hydroxylated MgO(111), with 13.1 bridging OH per nm², reaction O-H* + Ti(NMe2)4 → O-Ti(NMe2)3* + HNMe2 (first ligand exchange), 0.91 nm² surface cell by r²SCAN+rVV10 (remark: crowded by its periodic images) -> TS bond length of the new H-N bond 1.39 Å, TS bond length of the new Ti-O bond 1.91 Å, TS bond length of the scissile O-H bond 1.18 Å, TS bond length of the scissile Ti-N bond 2.32 Å, saddle-point imaginary-mode frequency (lower bound) 1110 cm^-1
NH2/H-terminated GaN(10-10) (one NH2 per surface Ga, one H per surface N), reaction NH2* + HCOOH → O2CH* + NH3 (surface group's replacement), 0.99 nm² surface cell by r²SCAN+rVV10 (remark: the saddle covers only a later part of the step) -> TS bond length of the new H-N bond 1.01 Å, TS bond length of the new Ga-O bond 2.37 Å, TS bond length of the scissile O-H bond 2.22 Å, TS bond length of the scissile Ga-N bond 2.16 Å